With r2SCAN + transition-state theory with r2SCAN vibrations, we obtain for PtAl in P213, cubic (0.2 at.% excess Al) (remark: this method missed its lab check on diffusion in compounds; a lower path may exist) a Arrhenius activation energy at 300 °C of the net-transport (not tracer) diffusivity of Pt of 2.74 eV, a log10 of the net-transport (not tracer) diffusivity of Pt in cm²/s at 100 °C of -39.3, a log10 of the net-transport (not tracer) diffusivity of Pt in cm²/s at 300 °C of -26.4, a log10 of the net-transport (not tracer) diffusivity of Pt in cm²/s at 400 °C of -22.8, a prefactor of the net-transport (not tracer) diffusivity of Pt of 0.005 cm²/s and an activation volume of the net-transport (not tracer) diffusivity of Pt of 1.01 atomic volumes.
Calculations on Pt2Si in I4/mmm, tetragonal (0.2 at.% excess Pt) with r2SCAN + transition-state theory with r2SCAN vibrations (remark: this method missed its lab check on diffusion in compounds; a lower path may exist) yield a Arrhenius activation energy at 300 °C of the net-transport (not tracer) diffusivity of Pt (in the basal plane) of 2.95 eV, a log10 of the net-transport (not tracer) diffusivity of Pt in cm²/s at 100 °C (in the basal plane) of -40.5, a log10 of the net-transport (not tracer) diffusivity of Pt in cm²/s at 300 °C (in the basal plane) of -27.1, a log10 of the net-transport (not tracer) diffusivity of Pt in cm²/s at 400 °C (in the basal plane) of -23.2, a prefactor of the net-transport (not tracer) diffusivity of Pt (in the basal plane) of 0.07 cm²/s and an activation volume of the net-transport (not tracer) diffusivity of Pt (in the basal plane) of 0.74 atomic volumes.